Calculated properties

At the r²SCAN+rVV10 level, Sn adatom on a free-standing 1T-HfSe₂ monolayer with a nearest-neighbour Se divacancy across the layer, one vacancy in the top and one in the bottom face (at its deepest site) (remark: the spin state depends on the k-mesh) shows a Hirshfeld moment of Sn of 0.44 μB and a net spin moment of 2 μB.

According to rev-vdW-DF2, solid Cr(tBu-dad)2 (molecular crystal, space group P-1, 4 formula units per primitive cell) (remark: this method missed its lab check on differences between like compounds; this functional's sublimation energies depend on the pseudopotentials) has a static sublimation energy (no vibrations) of 128.3 kJ/mol, a sublimation enthalpy at 298 K (estimated as the static energy minus 2RT) of 123.4 kJ/mol, an energy to separate the crystal into unrelaxed molecules of 133.7 kJ/mol and an energy change of a free molecule on relaxing from its shape in the crystal of -5.3 kJ/mol.

According to ωB97M-V/C-PCM//B3LYP-D4, the oxidative attack of aqueous HO₂⁻ on the Si–Ge bond of the SiH₂(GeH₃)–GeH₃ cluster model of SiGe (1 further explicit water, etchant at 1 mol/L, multistep oxidation) (remark: this method missed its lab check; with so few waters the barrier may be far off; ωB97M-V's barriers for Ge and SiGe are far above those from measured etch rates) has a Gibbs energy barrier at 25 °C (largest rise from the reactants or any minimum reached first) of 36.5 kJ/mol and a log10 of the Eyring rate per bond in s⁻¹ (25 °C, 1 mol/L of etchant) of 6.4.

At the RPBE//rev-vdW-DF2 level, the reaction WOF4(g) + 3/2 N2H4(g) → W(s) + 3/2 N2(g) + H2O(g) + 4 HF(g) (remark: this method missed its lab check, putting depositions too far uphill) shows an electronic reaction energy of 1.47 eV, a reaction free energy with each gas at 1 bar (200 °C) of -1.45 eV, a reaction free energy with each gas at 1 bar (300 °C) of -2.00 eV and a reaction free energy with each gas at 1 bar (400 °C) of -2.55 eV.

At the r²SCAN with semicore states level, a Zn atom (bonded to 4 O at 1.94 to 2.08 Å) in In-Zn-O in the amorphous phase (In:Zn at. ratio 1:2) (defect-free, quenched sample 7) (remark: such values missed their lab check; a learned potential made the glass) shows a quadrupole coupling C_Q of ⁶⁷Zn of 17.7 MHz.

At the rev-vdW-DF2 level, C at an outer N lattice site in unsupported single-layer MoSi₂N₄ (remark: depends on the cell's size; not checked against measurements) shows a formation energy when neutral (from graphite and N2 gas) of 3.33 eV.

According to r2SCAN, Au substituting for Si in beta-SiC (in its lowest form at each charge) (remark: the spin is unsure; not checked against measurements) has a lowest principal value of the elastic dipole (positive if it expands the crystal) (charge +1, Fermi level at the valence band top) of 7.3 eV, a middle principal value of the elastic dipole (positive if it expands the crystal) (charge +1, Fermi level at the valence band top) of 13.6 eV and a highest principal value of the elastic dipole (positive if it expands the crystal) (charge +1, Fermi level at the valence band top) of 13.6 eV.

According to G0W0 from r²SCAN + r²SCAN relaxation energies, interstitial Ru in Si2CN4 [Aea2] (remark: a lower state may be missing; less sure for a partly filled d or f shell; a charge may not be stable; an unsure finite-size correction; the carriers may be the host's own; the host's gap may be too narrow; not converged with the cell's size; not checked against measurements) has a transition level above valence band (+3/+2) of 0.73 eV.

According to r2SCAN, a La monovacancy next to Al substituting for La in hexagonal La₂O₃ [P3̄m1, #164] (charge -3, C1 but nearly Cs symmetry, atom: the defect's Al, with 4 O and 1 La as neighbours) has an on-site force constant (stiffest axis, with all other atoms held) of 27.9 eV/Å², an on-site force constant (middle axis, with all other atoms held) of 22.8 eV/Å² and an on-site force constant (softest axis, with all other atoms held) of 19.3 eV/Å².

According to HSE06, Li substituting for Be next to Li substituting for Be in wurtzite BeO [P6₃mc, #186] (in its lowest form at each charge) (remark: not checked against measurements) has a transition level above the valence band top at a hydrostatic volume change of -1.5% (+1/0) of 0.241 eV, a transition level above the valence band top at a hydrostatic volume change of +1.5% (+1/0) of 0.266 eV, a transition level above the valence band top at -2% biaxial strain in the (001) plane (+1/0) of 0.236 eV, a transition level above the valence band top at +2% biaxial strain in the (001) plane (+1/0) of 0.186 eV, a transition level above the valence band top at -1% strain under uniaxial stress along [100] in the most favourable orientation (+1/0) of 0.242 eV and a transition level above the valence band top at +1% strain under uniaxial stress along [100] in the most favourable orientation (+1/0) of 0.223 eV.

According to rev-vdW-DF2, an antiparallel bilayer of CdI2-type ZnBr2 on HfSe2 in AbC AcB stacking (sites lettered from the bottom, anions in capitals, strained to a common lattice) (remark: not checked against measurements) has a valence band maximum relative to the vacuum above of -5.566 eV and a conduction band minimum relative to the vacuum above of -5.050 eV.

At the PBEsol level, an isolated Ag adatom at the A step of stepped Ru(0001) (square microfacet) (remark: the same calculation in r2SCAN+rVV10 missed its lab check on metal adatoms) shows an adsorption energy at the step's foot, from the free atom (negative if bound) of -3.553 eV.

At the r2SCAN level, Ge migration by the vacancy mechanism in TaN [P-62m] (on Ta's site, paired with a vacancy of Ta) (remark: a structure wasn't relaxed in its final electronic state) shows a Bader charge of Ge (in the lowest state) of 0.56 e, a magnetic moment of Ge (in the lowest state) of 0 μB, a relaxation volume (in the lowest state) of -2.4 Å³ and a shortest Ge-N distance (in the lowest state) of 2.01 Å.

At the r²SCAN+rVV10 level, the etch step (*Ge)2(*GeH)Ge(OH) + H2O(g) + H2O(g) → (*Ge)(*GeH)Ge(OH)2 + *GeH + H2O(g) (H2O breaking the Ge-Ge back bond, with a second H2O as the proton's relay) on slab of Ge(100)-(2×1) with one OH and one H bonded to every dimer, OH lining one side of the row and H the other (at the Ge that starts bonded to O at 1.80, Ge at 2.44, Ge at 2.45 and Ge at 2.52 Å, whose 2.45 Å bond breaks, 1.28 nm² cell) (remark: its k-points omit Γ, so the gap may be too wide) shows a highest occupied level of the slab (before the step, relative to vacuum) of -5.08 eV, a lowest unoccupied level of the slab (before the step, relative to vacuum) of -3.68 eV and a highest occupied level of the slab (after the step, with any gaseous product gone, relative to vacuum) of -5.11 eV.

According to r²SCAN+rVV10, Ti-doped polar orthorhombic Hf₀.₂₅Zr₀.₇₅O₂ (Pca2₁) with Ti on 6.25% of cation sites (stress-free, one quasi-random Zr23Hf7Ti2O64 cell, lowest unconstrained path found for polarization reversal in 32 formula units) (remark: the saddle is unconfirmed) has a volume per cation site (at the transition state) of 33.64 Å³ and a calculated band gap (at the transition state) of 3.72 eV.

At the r²SCAN+rVV10 level, a Si dangling bond with two Ge back bonds and one O back bond near the interface between a HfO₂/SiO₂ stack and Si₀.₇₅Ge₀.₂₅(001) strained to the Si lattice constant (0.4 Å into the Si0.75Ge0.25 from interface 4, the lower (001) face of Si0.75Ge0.25 against SiO2, total charge 0, reaction: Si• + HCl → Si-Cl + H) (remark: one path at one site in one model; not checked against measurements) shows a reaction energy from separated reactants to separated products of -0.10 eV.

At the PBEsol ΔSCF on r²SCAN+rVV10 geometries level, a Hf atom (in C6H17HfN2O; bonded to 2 N and O, and to 2 O of the surface) of the adsorbed product of the step O-Hf(NEtMe)3* + H2O → O-Hf(NEtMe)2(OH)* + HNEtMe (earlier: Hf(NEtMe)4 binds at O-H and loses NEtMe as HNEtMe) on hydroxylated (1̄11) face of monoclinic-phase ZrO₂ bearing 4.5 bridging OH groups per square nanometer (coverage 0.75 per nm²) (remark: its lab check passed, but had no case like this; its calibration, in a metal, may not carry over; the product may have lower forms; less sure for a transition metal in a compound) shows a core-level Hf 4f7/2 binding energy (from the vacuum level of the adsorbate-free surface, calibrated to one measured line) of 20.04 eV.

According to LAK on r²SCAN geometries, a Zn atom (bonded to 4 O; 3.09 Å from the defect) at an O vacancy holding one H (charge +1; as H on metal; the missing O was bonded to 1 Ga and 3 Zn; nearest metals Zn at 1.9 Å, Ga at 2.0 Å, Zn at 2.0 Å, Zn at 2.4 Å and Zn at 3.1 Å) in Ga-Zn-O in the amorphous phase (Ga:Zn at. ratio 1:5) (remark: such values missed their lab check; a learned potential made the glass) has a quadrupole coupling C_Q of ⁶⁷Zn of 19.5 MHz.

At the r2SCAN level, Fe on Rh's site at the antiphase boundary on (110) in RhAl [Pm-3m] (with a shift of 1/2[1-11], after sliding sideways from the ideal structure) (remark: not checked against measurements; the guest's magnetic state differs between sites) shows a segregation energy (on the site nearest the fault plane, negative if bound) of 0.059 eV.

According to PBEsol, the band of the torsion of OH bonded to Hf (one mode per cell) at the reacting site before the step Hf-O-H* + ZnEt2 → Hf-O-ZnEt* + C2H6 (earlier: HfCl4 binds at O-H and loses Cl as HCl, then H2O replaces the grafted group's Cl with OH, releasing HCl (three times)) on α-cristobalite SiO₂(101) surface with 4.9 single silanol groups per nm² (1.6 nm² cell) (remark: such values missed their lab check in r2SCAN+rVV10; less sure, as it couples to atoms that were held) has a harmonic wavenumber of 419 cm-1.

According to r²SCAN on HSE06 geometries, Mn on Ge's site in rutile GeO2 [P42/mnm] (charge 0, spin 3/2, about D2h symmetry, nucleus: O with 2 Ge at 1.87 to 1.91 Å and 1 Mn at 1.88 Å, 1.88 Å from the atom with the most spin, mean of 4 alike) has a quadrupole coupling eQVzz/h of ¹⁷O of 7.40 MHz and a net spin on the atom (in its Voronoi cell) of 0.032 electrons.

At the HISS + transition-state theory with r²SCAN prefactors level, interstitial H in amorphous InGaZnO4 (cooled at 3 K/ps) (168-atom sample no. 1) (remark: a learned potential made the glass; the activation energy is too high, to judge by measurements; corrected for the glass's own relaxation) shows a log10 of the diffusivity's Arrhenius prefactor in cm²/s (charge +1, 100 to 400 °C) of -0.5.

At the harmonic transition-state theory on RPBE//rev-vdW-DF2 level, the dissociation step *SiCl₂SiCl₃ → *SiCl₃ + *SiCl₂ on the (0001) facet of Ti₅Si₃ terminated by both Si and Ti (remark: the program warned about an electronic state) shows a log10 of the forward rate constant in s⁻¹ (200 °C) of 6.8, a log10 of the forward rate constant in s⁻¹ (300 °C) of 7.7, a log10 of the forward rate constant in s⁻¹ (400 °C) of 8.4 and a log10 of the backward rate constant in s⁻¹ (300 °C, per site at unit coverages) of -5.3.

According to PBEsol on r²SCAN geometries, Be on Nb's site in amorphous NbN (mean over sites) (remark: not checked against measurements; a learned potential made the glass) has a substitution energy (against bulk Be and bulk Nb) of 1.48 eV.